According to r2SCAN on HSE06 geometries, a complex of Mn on the Ga site and a vacant N site in hexagonal GaN (charge -1, spin 2, about C1 symmetry, nucleus: Ga with 3 N at 1.95 to 1.98 Å, 2.83 Å from the atom with the most spin) (remark: may be spin-contaminated) has a ⁶⁹Ga nuclear quadrupole coupling eQV_zz/h of 18.4 MHz and an integrated spin magnetization in the atom's Voronoi volume of -0.028 electrons.
According to PBEsol on HSE06 geometries, a complex of S on the O site and a vacant O site in monoclinic Ga2O3 (charge +1, spin 1/2, on the O site with 3 Ga at a mean 1.91 Å and the O site with 3 Ga at a mean 1.91 Å, about C1 symmetry, nucleus: Ga with 5 O at 1.90 to 2.05 Å, 3.43 Å from the atom with the most spin) (remark: this charge is never the stable one) has a ⁶⁹Ga nuclear quadrupole coupling eQV_zz/h of 26.8 MHz and an integrated spin magnetization in the atom's Voronoi volume of 0.096 electrons.